Simulation summary

Q: What does the bands' velocities (r²SCAN, with PBEsol's spin-orbit correction) give for the zirconium lead silicide Zr₂PbSi₃ (space group Pmmn)?
A: The ωp (r2SCAN + SOC correction, if any) is 2.98 eV.

Q: What does the bands' velocities (r²SCAN, with PBEsol's spin-orbit correction) give for intermetallic ThMg₁₆Al₁₂ (space group I4̄3m)?
A: The ωp (r2SCAN + SOC correction, if any) is 3.87 eV.

Q: What does the bands' velocities (r²SCAN, with PBEsol's spin-orbit correction) give for ordered Hf₀.₇₅Zr₀.₂₅N (space group Pm3̄m) (spin-orbit: if heavy)?
A: The ωp (r2SCAN + SOC correction, if any) is 8.98 eV.

Task: estimate the the bands' velocities (r²SCAN, with PBEsol's spin-orbit correction) result for the niobium platinum telluride Nb₂PtTe₆ (space group C2/m) (spin-orbit: if heavy).
Answer: ωp (r2SCAN + SOC correction, if any) 2.02 eV

Q: What does the bands' velocities (r²SCAN, with PBEsol's spin-orbit correction) give for intermetallic TaMo₇ (space group Im3̄m) (spin-orbit: if heavy)?
A: The ωp (r2SCAN + SOC correction, if any) is 7.70 eV.

Q: What does the bands' velocities (r²SCAN, with PBEsol's spin-orbit correction) give for Ti6Sn2P (space group P-62m)?
A: The ωp (r2SCAN + SOC correction, if any) is 2.38 eV.

Task: estimate the the bands' velocities (r²SCAN, with PBEsol's spin-orbit correction) result for ordered Rb₀.₂₅Na₀.₇₅Hg (space group Pmma).
Answer: ωp (r2SCAN + SOC correction, if any) 3.53 eV

Q: What does the bands' velocities (r²SCAN, with PBEsol's spin-orbit correction) give for Ta4NiGa (space group P4/mcc)?
A: The ωp (r2SCAN + SOC correction, if any) is 2.25 eV.

Q: What does the bands' velocities (r²SCAN, with PBEsol's spin-orbit correction) give for the zirconium nickel tin antimonide Zr₁₀NiSnSb₄ (space group I422)?
A: The ωp (r2SCAN + SOC correction, if any) is 2.19 eV.

Q: What does the bands' velocities (r²SCAN, with PBEsol's spin-orbit correction) give for intermetallic Mg₁₆Al₁₂Sn (space group I4̄3m)?
A: The ωp (r2SCAN + SOC correction, if any) is 4.29 eV.

Task: estimate the the bands' velocities (r²SCAN, with PBEsol's spin-orbit correction) result for intermetallic ScZrOs₂ (space group Fm3̄m).
Answer: ωp (r2SCAN + SOC correction, if any) 5.75 eV

Task: estimate the the bands' velocities (r²SCAN, with PBEsol's spin-orbit correction) result for the scandium tin nitride Sc₃SnN (space group Pm3̄m).
Answer: ωp (r2SCAN + SOC correction, if any) 3.74 eV

Task: estimate the the bands' velocities (r²SCAN, with PBEsol's spin-orbit correction) result for BeHfTe (space group Cmcm).
Answer: ωp (r2SCAN + SOC correction, if any) 2.98 eV

Q: What does the bands' velocities (r²SCAN, with PBEsol's spin-orbit correction) give for intermetallic Hf₂NbAl (space group Cmcm)?
A: The ωp (r2SCAN + SOC correction, if any) is 2.67 eV.

Q: What does the bands' velocities (r²SCAN, with PBEsol's spin-orbit correction) give for intermetallic HfTi₂Al₅ (space group I4/mmm)?
A: The ωp (r2SCAN + SOC correction, if any) is 3.93 eV.

Task: estimate the the bands' velocities (r²SCAN, with PBEsol's spin-orbit correction) result for In₄As₃Te (space group I4̄2m).
Answer: ωp (r2SCAN + SOC correction, if any) 3.51 eV

Q: What does the bands' velocities (r²SCAN, with PBEsol's spin-orbit correction) give for ordered Hf₀.₅Zr₀.₅N (space group R3̄m)?
A: The ωp (r2SCAN + SOC correction, if any) is 7.79 eV.

Q: What does the bands' velocities (r²SCAN, with PBEsol's spin-orbit correction) give for Zr5NiSn3 (space group P63/mcm)?
A: The ωp (r2SCAN + SOC correction, if any) is 2.85 eV.

Q: What does the bands' velocities (r²SCAN, with PBEsol's spin-orbit correction) give for the lanthanum telluride LaTe (space group P6₃/mmc) (spin-orbit: if heavy)?
A: The ωp (r2SCAN + SOC correction, if any) is 3.00 eV.

Task: estimate the the bands' velocities (r²SCAN, with PBEsol's spin-orbit correction) result for the hafnium tantalum nitride HfTaN (space group P4/nmm).
Answer: ωp (r2SCAN + SOC correction, if any) 4.80 eV

Q: What does the bands' velocities (r²SCAN, with PBEsol's spin-orbit correction) give for intermetallic Hf₂Ag (space group I4/mmm)?
A: The ωp (r2SCAN + SOC correction, if any) is 3.51 eV.

Q: What does the bands' velocities (r²SCAN, with PBEsol's spin-orbit correction) give for Y2C2Te (space group C2/c)?
A: The ωp (r2SCAN + SOC correction, if any) is 1.78 eV.

Q: What does the bands' velocities (r²SCAN, with PBEsol's spin-orbit correction) give for intermetallic Zr₄Os (space group I4/m)?
A: The ωp (r2SCAN + SOC correction, if any) is 4.03 eV.

Q: What does the bands' velocities (r²SCAN, with PBEsol's spin-orbit correction) give for intermetallic Pt₇Sn (space group Fm3̄m)?
A: The ωp (r2SCAN + SOC correction, if any) is 3.82 eV.